{"formula": "magnesium oxide", "case": "Sc on the Mg site paired with Ti on the Mg site, charge +1, spin 1, about C2v symmetry, nucleus: Sc with 6 O at 2.10 to 2.13 Å, part of the defect, 2.88 Å from the atom with the most spin", "xc": "DD-PBE0 on HSE06 geometries", "remark": "not checked against measurements", "quadrupole coupling eQVzz/h of ⁴⁵Sc [MHz]": -3.84}
{"formula": "ordered Hf0.5Zr0.5O2", "sg": "Pc", "case": "Sc on the Hf site, polar orthorhombic phase, Hf and Zr in alternate (001) planes, charge 0, spin 1/2, about C1 symmetry, nucleus: Sc with 7 O at 2.11 to 2.32 Å, part of the defect, 2.16 Å from the atom with the most spin", "xc": "r2SCAN on HSE06 geometries", "remark": "not checked against measurements; a lower, rearranged state exists", "quadrupole coupling eQVzz/h of ⁴⁵Sc [MHz]": 8.49}